Simulation summary

1. two-atom system of uncharged He and V in free space, lowest state found, referenced to the free atoms: scalar-relativistic ωB97M-V (remark: not checked against measurements) interatomic potential at 0.05 Å 9301.4 eV, interatomic potential at 0.07 Å 5908.5 eV, interatomic potential at 0.1 Å 3508.7 eV, interatomic potential at 0.125 Å 2480.7 eV, interatomic potential at 0.15 Å 1847.6 eV, interatomic potential at 0.2 Å 1125.4 eV
2. two-atom system of uncharged Ni and Bi in free space, lowest state found, referenced to the free atoms: scalar-relativistic MP2 (remark: not checked against measurements) interatomic potential at 0.8 Å 504.5 eV, interatomic potential at 0.9 Å 311.9 eV